Computed values

| compound | space group | case | functional | remark | result |
|---|---|---|---|---|---|
| Fe1 Rh4 Si2 | No. 166 | (10-11) surface plane, outermost layer Rh, subsurface Si, Rh and Fe | r2SCAN meta-GGA | - | work function 4.40 eV |
| Cr1 Fe1 P1 | No. 62 | - | r2SCAN meta-GGA | - | formation energy per atom -0.51 eV/atom |
| calcium-ferrite-type CaGa2O4 | Pnma | - | r2SCAN meta-GGA | - | E_hull 8 meV atom⁻¹; E_coh per atom 5.18 eV/atom; crystallographic density Dx 5.63 g cm⁻³ |
| orthorhombic Ag2SO4 | Fddd | neutral Ag vacancy, Ag-rich | r2SCAN meta-GGA | - | ΔEf 0.79 eV |
| Be1 Cd4 S5 | No. 82 | Cd vacancy | r2SCAN with HSE06 band edges | further charges may be stable | photoluminescence linewidth at room temperature for recombination of a conduction-band electron with the defect in charge state -1 0.39 eV |
| orthorhombic Ca₂Ge | - | native Ge interstitial, at the defect's most favorable μ limit | r2SCAN with HSE06 band edges | - | formation energy with the Fermi level at midgap 1.93 eV |
| monoclinic HfO₂ | No. 14 | N interstitial | PBE0 | N_i can rearrange into a lower defect | ε(3+/2+) − Ev 1.31 eV; ε(2+/1+) − Ev 2.38 eV; ε(1+/0) − Ev 2.89 eV; ε(0/1-) − Ev 2.96 eV |
| La3 O6 Y1 | No. 148 | self-localized electron | r2SCAN meta-GGA | no self-trapped carrier was found | stabilisation energy of the self-trapped state 0.00 eV |